According to DFT-r2SCAN, sodium-doped ZnTe (F-43m) with a dopant concentration of 5.6×10²⁰ atoms/cm³ (3.12% of the zinc replaced) (periodic array of neutral dopants, at the undoped r2SCAN+rVV10 lattice, no spin-orbit coupling) (remark: not checked against measurements) has a hole Fermi energy measured down from the top of the valence band of 0.143 eV and a distance of the Fermi level below the bottom of the conduction band of 1.997 eV.
According to DFT-r2SCAN, Zn-substituted Si (Fd-3m, dopant site fraction 3.12%, dopant density 1.5×10²¹ cm⁻³) (periodic array of neutral dopants, at the undoped r2SCAN lattice, no spin-orbit coupling) (remark: not checked against measurements) has a depth of the Fermi level below the VBM (pristine host, same hole density, compensating jellium) of 0.597 eV.
According to LAK on r2SCAN+rVV10 geometries, hexagonal 2H-MoS2 (P63/mmc) with S sites 1.56% occupied by As (5.8×10²⁰ dopants/cm³) (bulk layered crystal, periodic array of neutral dopants, at the undoped r2SCAN+rVV10 lattice, no spin-orbit coupling) (remark: not checked against measurements) has a hole Fermi energy measured down from the top of the valence band of 0.299 eV and a distance of the Fermi level below the bottom of the conduction band of 1.334 eV.
At the TASK on r2SCAN geometries level, AlP (F-43m) with Zn on 6.25% of the Al sites (1.5×10²¹ cm⁻³) (periodic array of neutral dopants, at the undoped r2SCAN lattice, no spin-orbit coupling) (remark: not checked against measurements) shows a hole Fermi energy measured down from the top of the valence band of 0.176 eV and a distance of the Fermi level below the bottom of the conduction band of 2.603 eV.
At the HSE06 on r2SCAN geometries level, AlAs (F-43m) with a substitutional zinc concentration of 1.4×10²¹ cm⁻³ (6.25% of the aluminum sublattice) (periodic array of neutral dopants, at the undoped r2SCAN lattice, no spin-orbit coupling) (remark: not checked against measurements) shows a depth of the Fermi level below the VBM (pristine host, same hole density, compensating jellium) of 0.241 eV.
At the DFT-r2SCAN level, GaAs (F-43m) with a substitutional calcium concentration of 1.4×10²¹ cm⁻³ (6.25% of the gallium sublattice) (periodic array of neutral dopants, at the undoped r2SCAN lattice, no spin-orbit coupling) (remark: not checked against measurements) shows a hole Fermi energy measured down from the top of the valence band of 0.229 eV and a distance of the Fermi level below the bottom of the conduction band of 1.214 eV.
According to TASK on r2SCAN geometries, lithium-doped ZnSe (F-43m) with a dopant concentration of 6.9×10²⁰ atoms/cm³ (3.12% of the zinc replaced) (periodic array of neutral dopants, at the undoped r2SCAN lattice, no spin-orbit coupling) (remark: not checked against measurements) has a hole Fermi energy measured down from the top of the valence band of 0.138 eV and a distance of the Fermi level below the bottom of the conduction band of 3.008 eV.
According to LAK on r2SCAN geometries, germanium-doped GaSb (F-43m) with a dopant concentration of 5.5×10²⁰ atoms/cm³ (3.12% of the antimony replaced) (periodic array of neutral dopants, at the undoped r2SCAN+rVV10 lattice, no spin-orbit coupling) (remark: not checked against measurements) has a depth of the Fermi level below the VBM (pristine host, same hole density, compensating jellium) of 0.254 eV.